DFT results

According to perturbation theory for the dielectric response (r2SCAN), tetragonal Ba8CdSnSb6O24 [I-4m2] has an electronic dielectric constant used for the polaron calculation of 5.68.
At the perturbation theory for the dielectric response (r2SCAN) level, tetragonal Ba4BiGaSb2O12 [P4/m] shows an electronic dielectric constant used for the polaron calculation of 4.88.